First-principles data

DFT (r2SCAN) predicts that tetragonal Ti4VCo5 (#123) has a site moments (V) of 0.74 μB.